Computed values

Task: estimate the GLLB-SC result for NaAuC$_{2}$ (P4/mmm) (+2% equibiaxial strain in (001)).
Answer: calculated E$_{gap}$ 3.18 eV

Task: estimate the LC-ωPBE result for Cd$_{8}$SSe$_{2}$Te$_{5}$ (Pmm2) (remark: doubtful: differences from other cells or methods may come from unequal k-meshes, smearings or other settings).
Answer: calculated E$_{gap}$ 5.81 eV

Q: What does B3LYP give for LiScO$_{2}$ (R$\bar{3}$m)?
A: The calculated E$_{gap}$ is 5.77 eV.

Q: What does DD-RSH-CAM give for Sc$_{2}$BiSbS$_{6}$ (Cm)?
A: The calculated E$_{gap}$ is 1.96 eV.

Task: estimate the LDA result for PbN3Br (P21/m) (fixed PbN3Cl cell).
Answer: calculated E$_{gap}$ 2.67 eV

Q: What does GGA-PBEsol give for In$_{2}$Bi$_{3}$Sb (P$\bar{6}$m2) (uniaxial strain ∥ [0001]: -4.5%)?
A: The calculated E$_{gap}$ is 0.00 eV.

Task: estimate the r²SCAN+D3(BJ) result for NaCl-type MgTe.
Answer: calculated E$_{gap}$ 0.97 eV
Experimentally, MgTe (phase not stated) has a band gap of 3.49 eV.

Q: What does r²SCAN+rVV10 give for a sheet of SnGeBi4Se8 (remark: doubtful: the gap is so narrow that the bands may be crossed or inverted)?
A: The calculated E$_{gap}$ is 0.12 eV.

Task: estimate the GGA-PBEsol result for ferroelectric LiTaO3 (R3c) (remark: doubtful).
Answer: calculated E$_{gap}$ 3.70 eV
Measurements on it find a band gap of 4.7 eV.

Task: estimate the optPBE-vdW result for Zn4Cu3 (I4/mmm).
Answer: calculated E$_{gap}$ 0.00 eV

Q: What does DD-r²SCANH give for Rb$_{2}$HgSnSe$_{4}$ (I$\bar{4}$2m) (in the unit cell of K$_{2}$HgSnSe$_{4}$)?
A: The calculated E$_{gap}$ is 2.67 eV.

Task: estimate the HSE result for NiPO4 (I41/a) (at 6 GPa) (remark: doubtful).
Answer: calculated E$_{gap}$ 1.51 eV

Q: What does WC give for LuScCu$_{2}$O$_{2}$Se$_{2}$ (P4mm)?
A: The calculated E$_{gap}$ is 1.16 eV.

Q: What does GGA-PBEsol give for MgCdSeTe (R3m) (-1% equibiaxial strain in (10$\bar{1}$0))?
A: The calculated E$_{gap}$ is 0.94 eV.

Q: What does rev-vdW-DF2 give for ScCu$_{3}$P$_{2}$ (P$\bar{3}$m1) (in the unit cell of YCu$_{3}$P$_{2}$)?
A: The calculated E$_{gap}$ is 0.00 eV.

Task: estimate the r²SCANh result for Ba$_{2}$PH (P4/nmm) (in the unit cell of Ba$_{2}$AsH).
Answer: calculated E$_{gap}$ 1.53 eV

Task: estimate the r²SCAN result for MnPtPd2 (P4/mmm).
Answer: calculated E$_{gap}$ 0.00 eV

Q: What does r²SCAN+D3(BJ) give for RbCl$_{2}$ (I4/mmm) (-1.5% equibiaxial strain in (110))?
A: The calculated E$_{gap}$ is 2.57 eV.

Task: estimate the LDA result for Ga6AlN3As4 (Imm2) (+3.38% shear strain between [010] and [001]).
Answer: calculated E$_{gap}$ 0.00 eV

Task: estimate the GGA-PBEsol result for yttrium iron garnet (Y$_{3}$Fe$_{5}$O$_{12}$).
Answer: calculated E$_{gap}$ 0.00 eV
Experiment gives it a band gap of 2.8 eV.

Q: What does HSE give for RhCu7 (Fm-3m) (+2% biaxial strain in the (001) plane)?
A: The calculated E$_{gap}$ is 0.00 eV.

Task: estimate the HSEsol result for MoRh (Pmma).
Answer: calculated E$_{gap}$ 0.00 eV
Experiment gives MoRh (phase not stated) a band gap of 0 eV (a metal, no gap).

Task: estimate the HSE result for Gd$_{4}$BiSbO$_{4}$ (P4/mmm).
Answer: calculated E$_{gap}$ 0.00 eV

Task: estimate the r²SCANh result for K$_{7}$In$_{5}$Sb$_{4}$O$_{16}$ (P2).
Answer: calculated E$_{gap}$ 1.16 eV